compound	symmetry	system	theory	remark	result
orthorhombic Hf0.5Zr0.5O2(100) on amorphous Al2O3	-	Al atom (bonded to 6 O at 1.86 to 2.06 Å; bonded to the added O; 2.4 Å into the amorphous Al2O3 from the interface) at interstitial O (charge -2; 3.4 Å into the amorphous Al2O3 from the interface) in a stack	PBEsol ΔSCF on HSE06 geometries	atoms' shifts narrowly missed their lab check; one small model of the interface; the alloy is an ordered stand-in; includes a wider rearrangement of the stack; a lower structure may be missing; the frozen core made Al's shifts 12% off in test molecules	ΔE_B(Al 2p) relative to the same atom in the defect-free system -0.73 eV; Al 2p chemical shift due to initial-state effects, relative to the same atom in the defect-free system -0.64 eV; Al 2p ΔBE, final-state part (with defect minus without, same atom) -0.09 eV
alpha-quartz SiO₂	-	C_Si-V_O, total spin moment of 0 μB in the +2 charge state and 1 μB in the +1 charge state, with a metastable structure in the +2 charge state	HSE	one charge is never the lowest (negative U); one vibration describes it poorly; such values missed their lab check	Huang–Rhys factor for lattice relaxation after the charge-state change +1 → +2, evaluated in charge state +2 59; effective phonon energy at charge +2, +2/+1 configuration coordinate 35 meV; Huang–Rhys factor for lattice relaxation after the charge-state change +2 → +1, evaluated in charge state +1 51; effective phonon energy at charge +1, +2/+1 configuration coordinate 51 meV
CoSi₂	No. 225	cleavage along a (111) plane doped with Se at Si sites, CaF2-type structure, Se areal density 2.05 nm⁻² or 1 per 4 in-plane primitive cells, neutral supercell, cut between layers spaced 1.53 Å, Si outermost on both faces	RPBE on rescaled r²SCAN geometries	not checked against measurements	change in unrelaxed cleavage energy per Se atom with respect to the pristine crystal -2.00 eV; maximum traction under rigid separation (estimated at the r2SCAN peak-traction opening) 21.0 GPa; estimated change in peak cohesive stress (σ_max − σ_max,pure)/σ_max,pure at the r2SCAN peak-traction opening -16.6 %
(001) facet of SnF₄	-	reaction Sn(NH2)* + 3 F* → Sn vacancy + SnF3(NH2)(g) at a top Sn atom (originally bonded to 6 F), 1.65 nm² surface cell	r²SCAN+rVV10	not checked against measurements	energy required for desorption of the etch product 4.81 eV
Ti₂AlC	No. 194	Cl at a vacancy trap on the Ti sublattice, Cl adjacent to 3 Ti, after one Al hops from its regular site into the Ti vacancy	r²SCAN	-	nearest Cl–Ti separation 2.51 Å; Cl offset from the closest perfect-lattice Al position (a vacancy) 0.48 Å
HfZrO₄	No. 7	Si_Hf-W_Hf, polar orthorhombic phase, Hf and Zr in alternate (001) planes, charge 0, spin 1, about C1 symmetry, nucleus: Zr with 7 O at 2.11 to 2.30 Å, 3.36 Å from the atom with the most spin	r²SCAN on HSE06 geometries	hardly checked against measurements for such a metal; the isotropic part is numerically unsure by about 3 MHz; the isotropic part lacks core polarization; in a test radical the isotropic part was over 25% off the all-electron value	⁹¹Zr Fermi contact term A_iso -4.30 MHz
amorphous Ga₂O₃	-	Ga atom (neighbours O at 1.84, 1.86, 1.87 and 1.87 Å; nearest metal Ga at 2.89 Å; 6.69 Å from the defect) at an O vacancy holding one H (charge 0; as H on metal; the missing O was bonded to 3 Ga; nearest metals Ga at 2.0 Å, Ga at 2.1 Å, Ga at 2.1 Å, Ga at 3.0 Å and Ga at 3.2 Å)	r²SCAN	a learned potential made the glass; this form is never the stable one in HSE06	s-projected atomic spin population (PAW sphere) 0.004 electrons; p-orbital spin population in the atom's PAW sphere 0.003 electrons; net spin of d character in the atom's projector augmented-wave sphere 0.001 electrons
CH2 adsorbed on Mo(110) precovered with 2.9 (CH3)3CN per nm²	-	1.75 nm² cell	RPBE//rev-vdW-DF2	the same calculation in rev-vdW-DF2 missed its lab check on clean surfaces; the clean surface's cell may differ in width	change in adsorption energy relative to the clean surface (positive = weaker binding) 0.33 eV
RuAl	No. 221	anti-site disordering, long-range order parameter S = 0.00 (S = 1 fully ordered, S = 0 fully random), ferromagnetic starting moments	GGA-PBEsol	a cell changed shape, which a film might not allow; it may no longer have this structure; relaxed without spin	root-mean-square displacement of atoms from their ideal lattice positions 0.41 Å; ε₁,max over all cells, relative to the perfect crystal at equal volume, ±2 points 10.6 %
gas-phase Rh(C₂H₄)(acac) + CH₃OH oxidative addition yielding RhH(C₂H₄)(CH₃O)(acac)	-	acac: acetylacetonate	r²SCAN-D4//ωB97X-D3(BJ)	the same calculation in ωB97M-V missed its lab check on activation energies	enthalpy barrier at 298 K with respect to the free reactants on the singlet potential energy surface -32.6 kJ mol⁻¹
subsurface interstitial B under the stepped Ir(211) surface	-	1.4 B atoms/nm², most stable site up to 2.15 Å deep	rev-vdW-DF2	-	height h of B above the top atoms of the bare surface -2.20 Å; d_min(B–Ir) 1.99 Å; Bader charge on B 0.59 e
HfSiO4	I41/amd	vanadium (V, which isn't a vacancy) on Hf's site	HSE	-	V–O nearest-neighbour bond length for charge +1 1.96 Å; V off-site displacement, q = +1 0.00 Å; V–O nearest-neighbour bond length for charge 0 2.05 Å; V off-site displacement, q = 0 0.00 Å; V–O nearest-neighbour bond length for charge -1 2.01 Å; V off-site displacement, q = -1 0.19 Å